Simulation summary

Calculations on NbZr2N3 (space group P-3m1) with LAK yield a density of states within about 0.2 eV of the Fermi level of 0.350 states/eV per atom.

With PBEsol, we obtain for NiIrGeSi (space group P4mm) (remark: without LO-TO splitting) a highest zone-center phonon frequency of 328 cm⁻¹.

Calculations on HFeSe2 (space group Pnnm) (ε_biax = +4.5% in the (100) plane) with PBEsol yield a density of states within about 0.2 eV of the Fermi level of 0.411 states/eV per atom, a spin polarisation near the Fermi level of 22.96 % and a largest spin moment on one atom of 0.846 μB.

Calculations on CdHgSeTe (space group P3m1) with HSE06 yield a theoretical band gap of 0.16 eV.

With PBE, we obtain for GeSi5 (space group C2/m) a volume of 20.9 Å³ per atom.

With HSE06@PBE, we obtain for Ag2TaNbO6 (space group R3) (+3.6% biaxial strain in the (0001) plane) a theoretical smallest direct gap of 3.635 eV.

Calculations on Sn8AuSb (space group C222) with r2SCAN yield a formation energy of 0.13 eV per atom.

Calculations on BiAuF4 (space group Cmmm) with HSE06 yield a theoretical band gap of 2.11 eV.

With r2SCAN, we obtain for ZrSe2 (space group P21/c) a volume of 23.8 Å³ per atom.

With PBEsol, we obtain for GaIn3Ag3Au (space group Amm2) a theoretical band gap of 0.00 eV.

Calculations on VSiCSn (space group R3m) with rev-vdW-DF2 yield a volume of 16.3 Å³ per atom.

Calculations on InAlP2 (space group P-4m2) with HSE06 yield a theoretical smallest direct gap of 2.541 eV. As measured, Al0.5In0.5P (alloy, F-43m) has a smallest direct gap of 2.61 eV (film, 6e+17 carriers per cm³, p-type cladding layer in laser structure, photoreflectance).

With PBE, we obtain for rutile (TiO2) ((001) in-plane biaxial strain of +3%, no out-of-plane cell relaxation) an energy relative to the unstrained cell of 22.27 meV/atom and a mean in-plane stress, positive in tension of 10.30 GPa.

With optB88-vdW, we obtain for SbNbF8 (space group Cmmm) a volume of 14.4 Å³ per atom.

Calculations on VHf3O8 (space group Pmm2) with MACE-MPA-0 (machine-learned potential) yield a lowest optical phonon at the zone centre (negative if imaginary) of -200.3 cm⁻¹.

Calculations on HfSiGeO6 (space group P2) with MACE-MPA-0 (machine-learned potential) (remark: without LO-TO splitting) yield a highest zone-center phonon frequency of 997 cm⁻¹.

With LDA, we obtain for WMo (space group Cmmm) (remark: doubtful: it includes the strain energy of another functional's geometry) a formation energy of 0.02 eV per atom.

With BLYP, we obtain for Ni4GePt (space group P-6m2) (remark: doubtful: it includes the strain energy of another functional's geometry) a formation energy of 0.02 eV per atom.

Calculations on Zn2SSe (space group R3m) (+2.4% uniaxial strain along [0001]) with PBE0@PBE yield a theoretical band gap of 3.16 eV.

Calculations on Ni3PtMn3Fe (space group P-4m2) with PET-OMat-S (machine-learned potential) yield an elastic constant C44 of 95.45 GPa.

With PBE, we obtain for AgTe3 (space group Im-3m) (+0.75% [111] uniaxial strain) (remark: doubtful) a density of states within about 0.2 eV of the Fermi level of 0.416 states/eV per atom and a mean Fermi velocity of 8.071 10⁵ m/s.

Calculations on TiNbCrN3 (space group P3m1) with SevenNet-0 (machine-learned potential) (remark: without LO-TO splitting) yield a highest zone-center phonon frequency of 619 cm⁻¹.

With PBEsol, we obtain for a sheet of Hf2SnS6 (on the lattice of Hf2TiS6) an electron affinity of 5.35 eV.

Calculations on PtRb2C2 (space group P-3m1) with SevenNet-0 (machine-learned potential) yield a shear modulus (Hill average) of 11.73 GPa, a Young's modulus (Hill average) of 30.85 GPa, an elastic constant C11 of 31.61 GPa, an elastic constant C12 of 14.20 GPa, an elastic constant C13 of 4.43 GPa and an elastic constant C33 of 198.8 GPa.

Calculations on SnTiSrBaO6 (space group F-43m) with RPBE (remark: doubtful) yield a mean electron effective mass of 3.20 electron masses.

With PBE, we obtain for TiSi4C5 (space group R3m) a lowest optical phonon at the zone centre (negative if imaginary) of 95.28 cm⁻¹.

Calculations on HfZrPb2O6 (space group P4/mmm) with PBEsol (remark: doubtful) yield a mean electron effective mass of 0.26 electron masses.

Calculations on KScTi2O6 (space group Amm2) with r2SCAN yield a theoretical smallest direct gap of 3.398 eV.

With PBE+D3(BJ), we obtain for Al4Te2SeS (space group P3m1) a volume of 26.5 Å³ per atom.

Calculations on TiSiO4 (space group Cmmm) (-2.25% biaxial strain in the (010) plane, other dimensions held) with PBEsol (remark: doubtful) yield a static dielectric constant of 39.3. In the lab, Ti0.5Si0.5O2 (alloy) shows a static permittivity of 23 (sol-gel film calcined at 600 C, 0.5 kHz to 13 MHz, approximate).

Calculations on Ga3AlP2Bi2 (space group Amm2) with PBE yield a density of 5.601 g/cm³, a mean distance to the nearest neighbour of 2.525 Å, a lattice constant a of 4.195 Å, a lattice constant b of 8.401 Å, a lattice constant c of 12.05 Å and a mean distance from the Bi site to its 4 nearest neighbours of 2.709 Å.

With PET-OMAD-S (machine-learned potential), we obtain for TiSi (space group Cmmm) (ε_biax = -3% in the (001) plane) a volume of 13.5 Å³ per atom.